[transition-state theory on optB88-vdW//r2SCAN+rVV10] amorphous SiO2 film surface with an areal OH density of 4.1/nm², tetraisopropoxohafnium adsorbed on a full inhibitor layer of acetic acid (bound by AcOH + OH* → C2H3O2* + H2O; 3.4 per nm²), less one molecule per cell,, slab cell with a surface area of 1.45 nm² (remark: not checked against measurements; one patch of a glass that a learned potential made; the slab has a lower form; with estimated vibrations): Arrhenius activation energy of molecular desorption (250 °C) = 1.96 eV, log10 of the rate constant of molecular desorption in s⁻¹ (150 °C) = -1.7, log10 of the rate constant of molecular desorption in s⁻¹ (250 °C) = 2.8, log10 of the rate constant of molecular desorption in s⁻¹ (350 °C) = 5.8
[transition-state theory on ωB97M-V//r2SCAN+rVV10] amorphous Al2O3 film surface with an areal OH density of 7.2/nm², Mo(CO)6 adsorbed on a full inhibitor layer of acetic acid (bound by AcOH + OH* → C2H3O2* + H2O; 5.4 per nm²), less one molecule per cell,, slab cell with a surface area of 1.11 nm² (remark: not checked against measurements; one patch of a glass that a learned potential made; the reference layer relaxed to a lower form; the slab has a lower form; with estimated vibrations): Arrhenius activation energy of molecular desorption (250 °C) = 0.68 eV, log10 of the rate constant of molecular desorption in s⁻¹ (150 °C) = 8.3, log10 of the rate constant of molecular desorption in s⁻¹ (250 °C) = 9.9, log10 of the rate constant of molecular desorption in s⁻¹ (350 °C) = 10.9
[transition-state theory on rev-vdW-DF2//r2SCAN+rVV10] clean ruthenium (0001) surface, (cyclopentadienyl)tris(dimethylamido)hafnium adsorbed on a full inhibitor layer of pyridine (bound by pyridine → pyridine*; 2.5 per nm²), less one molecule per cell,, slab cell with a surface area of 1.57 nm² (remark: not checked against measurements; with estimated vibrations): Arrhenius activation energy of molecular desorption (250 °C) = 1.76 eV, log10 of the rate constant of molecular desorption in s⁻¹ (150 °C) = 2.9, log10 of the rate constant of molecular desorption in s⁻¹ (250 °C) = 6.9, log10 of the rate constant of molecular desorption in s⁻¹ (350 °C) = 9.6
[transition-state theory on rev-vdW-DF2//r2SCAN+rVV10] clean tungsten (110) surface, MoCl5 adsorbed on a full inhibitor layer of N,N-dimethylaniline (bound by PhNMe2 → C8H10N* + ½ H2; 2.0 per nm²), slab cell with a surface area of 1.48 nm² (remark: not checked against measurements; the adsorbed precursor is ionized, so this holds only at about one per cell; with estimated vibrations): Arrhenius activation energy of molecular desorption (400 °C) = 2.08 eV, log10 of the rate constant of molecular desorption in s⁻¹ (250 °C) = -3.2, log10 of the rate constant of molecular desorption in s⁻¹ (400 °C) = 1.3, log10 of the rate constant of molecular desorption in s⁻¹ (550 °C) = 4.1
[transition-state theory on ωB97M-V//r2SCAN+rVV10] a-Si3N4 surface bearing 4.3 NH2 groups and 4.3 NH groups per nm², Mo(CO)6 adsorbed on a full inhibitor layer of methanesulfonic acid (bound by MeSO3H + NH2* → CH3SO3* + NH3; 3.4 per nm²), less one molecule per cell,, slab cell with a surface area of 1.16 nm² (remark: not checked against measurements; one patch of a glass that a learned potential made; the slab has a lower form; with estimated vibrations): Arrhenius activation energy of molecular desorption (250 °C) = 0.64 eV, log10 of the rate constant of molecular desorption in s⁻¹ (150 °C) = 8.7, log10 of the rate constant of molecular desorption in s⁻¹ (250 °C) = 10.2, log10 of the rate constant of molecular desorption in s⁻¹ (350 °C) = 11.2
[transition-state theory on HSE06-D3(BJ)//r2SCAN+rVV10] Cu2O(100) with 5.6 bridging OH per nm² (a model of copper's native oxide), carrying the product of RuCp2 → C10H9Ru* + H* (by C-H scission, and then H2O leaves to the gas, taking the surface's OH with it), H2 adsorbed, slab cell with a surface area of 1.43 nm² (remark: not checked against measurements; the precursor's own reaction is doubtful): Arrhenius activation energy of molecular desorption (250 °C) = 0.04 eV, log10 of the rate constant of molecular desorption in s⁻¹ (150 °C) = 12.1, log10 of the rate constant of molecular desorption in s⁻¹ (250 °C) = 12.2, log10 of the rate constant of molecular desorption in s⁻¹ (350 °C) = 12.2, log10 of the rate constant of molecular desorption in s⁻¹ (450 °C) = 12.3
[transition-state theory on optB88-vdW//r2SCAN+rVV10] bare TiN(100), MoCl5 adsorbed on a full inhibitor layer of ethanol (bound by EtOH → C2H5O* + ½ H2; 6.7 per nm²), 1.78 nm² cell (remark: not checked against measurements; each molecule is taken to wait as the bound ion; the adsorbed precursor is ionized, so this holds only at about one per cell; with estimated vibrations): Arrhenius activation energy of molecular desorption (400 °C) = 1.34 eV, log10 of the rate constant of molecular desorption in s⁻¹ (250 °C) = 3.9, log10 of the rate constant of molecular desorption in s⁻¹ (400 °C) = 6.8, log10 of the rate constant of molecular desorption in s⁻¹ (550 °C) = 8.6
[transition-state theory on rev-vdW-DF2//r2SCAN+rVV10] bare Mo(110), (benzene)(1,3-cyclohexadiene)ruthenium adsorbed, 1.12 nm² cell (remark: this method missed its lab check on desorption; crowded by its periodic images; the adsorbed molecule has a nearly broken bond): Arrhenius activation energy of molecular desorption (250 °C) = 4.81 eV, log10 of the rate constant of molecular desorption in s⁻¹ (150 °C) = -37.8, log10 of the rate constant of molecular desorption in s⁻¹ (250 °C) = -26.9, log10 of the rate constant of molecular desorption in s⁻¹ (350 °C) = -19.4, log10 of the rate constant of molecular desorption in s⁻¹ (450 °C) = -14.1
[transition-state theory on HSE06-D3(BJ)//r2SCAN+rVV10] amorphous HfO2 film surface with an areal OH density of 6.7/nm², (cyclopentadienyl)tris(dimethylamido)hafnium adsorbed on a full inhibitor layer of benzenethiol (bound by PhSH + OH* → C6H5S* + H2O; 4.2 per nm²), less one molecule per cell,, slab cell with a surface area of 1.19 nm² (remark: not checked against measurements; one patch of a glass that a learned potential made; with estimated vibrations): Arrhenius activation energy of molecular desorption (250 °C) = 0.85 eV, log10 of the rate constant of molecular desorption in s⁻¹ (150 °C) = 8.9, log10 of the rate constant of molecular desorption in s⁻¹ (250 °C) = 10.9, log10 of the rate constant of molecular desorption in s⁻¹ (350 °C) = 12.2